crystal  space group  system  functional  remark  result
Fe4AsP3Se4  P1  -  HSE06  -  excess enthalpy over a mechanical mixture of P21/c FePSe and P21/c FeAsSe 8.733 meV/atom
InGa2AlP4  P3m1, No. 156  (11-20)-oriented surface, 9.8 Å slab  HSE06  -  electron affinity (EA) 3.7 eV
Zr4CoPt  P4/mcc  (101) surface, 8.3 Å film  PBEsol  -  theoretical energy band gap 0.0 eV
TiPt2Cu  P4/mmm, No. 123  (1 1 0)-oriented surface, 11.4 Å slab  r2SCAN+SOC  -  theoretical energy band gap 0.0 eV
BaMg3  Fm-3m  (110) surface, 16.5 Å film  r2SCAN  -  workfunction 2.6 eV
CaNi4Sb2  P4_2/mnm, No. 136  (0 0 1)-oriented surface, 9.8 Å slab  HSE06  -  N(E) within ~0.2 eV of E_F 0.596 states/eV per atom
Ag2HgGeSe3Te  Cm, No. 8  (0 1 0)-oriented surface, 12.6 Å slab  PBEsol  -  electron affinity (EA) 4.9 eV
Ba2Ga3Ge  P6/mmm, No. 191  -  PBEsol  -  S-wave velocity of the polycrystalline material 2.482 km/s; elastic-constant Debye temperature T_D 270.8 K
CaZrO3  -  (010)-oriented film, ~10 Å thick, indexed on the ordered crystal's axes, outermost Ca replaced by Sr  PBEsol  -  mean nearest-neighbor separation 2.116 Å; separation of the outermost nuclei along the surface normal 9.696 Å; separation between a replacement atom and the closest atom in the rest of the thin film 2.220 Å
Ni7Ru  P-6m2, No. 187  -  r2SCAN  -  calculated density 9.606 g/cc; mean nearest-neighbor separation 2.475 Å; unit cell dimension a 5.002 Å; c lattice constant 4.084 Å; mean Ru–neighbor distance (12 nearest neighbors) 2.511 Å; mean Ni–neighbor distance (12 nearest neighbors) 2.500 Å
KTaO3  R-3, No. 148  (10-11)-oriented surface, 13.6 Å slab  r2SCAN+SOC  -  surface energy 0.6 J/m^2
Mg2Si  Fm-3m  W substituting for Mg, 1 in 32  r2SCAN+rVV10  doubtful: it includes the strain energy of another functional's geometry  energy of substitution 3.3 eV
Y2Ni2O7  Fd-3m, No. 227  neutral vacancy on the Y sublattice (V_Y), calculated in a cell of 44 atoms  PBEsol0  -  total spin magnetic moment of the cell 3 Bohr magnetons; largest atomic spin magnetic moment 0.666 Bohr magnetons
BaCuO2  P3_121, No. 152  neutral He in an interstitial position (He_i), 36-atom cell, μ_i = μ_i(pure element)  HSE06  doubtful: it includes the strain energy of another functional's geometry  E_form 0.5 eV
Hf5N4  R-3m  (10-11) surface, 11.0 Å film  TM  doubtful: the cells may differ in a second way, such as a distortion that only some of them made, so their differences needn't come from the stated change  N(E) within ~0.2 eV of E_F 0.455 states/eV per atom
MoAl2  Cmcm, No. 63  -  PBEsol  -  N(E) within ~0.2 eV of E_F 0.299 states/eV per atom; polycrystalline shear modulus in the Voigt-Reuss-Hill approximation 103.6 GPa; E_Hill 254.4 GPa; Poisson's ratio (Hill) 0.228; isotropic aggregate V_P 7.268 km/s; S-wave velocity of the polycrystalline material 4.313 km/s
ScPd2In2  P-3m1, No. 164  neutral Pd-on-Sc antisite (Pd_Sc), calculated in a cell of 30 atoms  mBEEF  -  N(E) within ~0.4 eV of E_F 0.378 states/eV per atom
In3Ga5Se6S2  P3m1  neutral S-on-Se antisite (site 1 of 6), 48-atom cell, from the pure elements  HSE06+D3(BJ)  doubtful: it includes the strain energy of another functional's geometry  E_form -0.3 eV
Zr5Te4  I4/m, No. 87  substitutional P on the Te site (P_Te), 1 in every 12 substituted  HSE06  -  N(E) within ~0.4 eV of E_F 0.552 states/eV per atom
CdPtGe  Pnma, No. 62  -  r2SCAN  -  N(E) within ~0.4 eV of E_F 0.309 states/eV per atom
Nb6VPt  I4/mmm  (100) surface, 6.8 Å film  PBEsol  -  N(E) within ~0.2 eV of E_F 1.175 states/eV per atom
NiWO4  P2/c  (110) surface, 7.1 Å film  HSE06  not the ground state  total magnetic moment per atom 0.3 μB per atom
Sc5PdNi4  P4/mmm, No. 123  (1 1 0)-oriented surface, 6.7 Å slab  HSE06  doubtful: it includes the strain energy of another functional's geometry  surface energy 1.3 J/m^2
Ba2AuSb  -  (110)-oriented film, ~12 Å thick, indexed on the ordered crystal's axes, outermost Sb replaced by Bi  sX-LDA  -  valence band maximum below the vacuum level 3.2 eV